Calculated properties

Formula & Symmetry & System & Functional & Calculated band gap [eV] & observed \\
\hline
Ta3Ir & Pm-3n & - & optB88-vdW & 0.0 & band gap 0 eV (A15, a metal, no gap) \\
BaCa$_2$P$_2$ & P$\bar{3}$m1, #164 & uniaxial strain ε = -1.5% along [11$\bar{2}$0] & LDA & 1.2 & - \\
TaNbSi2C4 & P3m1 & - & HISS+SOC & 0.0 & - \\
D022 NbPd3 & I4/mmm & -0.5% biaxial strain in the (110) plane & WC & 0.0 & - \\
In$_3$Ga$_3$P$_5$As & P3m1, #156 & - & HSE12 & 1.3 & - \\
Y$_2$Ni$_3$P$_4$ & P$\bar{4}$m2, #115 & - & HSE06 & 0.0 & - \\
K2CaSnGeS4 & Cm & - & RS-DDH+SOC & 1.7 & - \\
Ba$_2$SrSO$_6$ & Fm$\bar{3}$m, #225 & - & HSE06 & 5.6 & - \\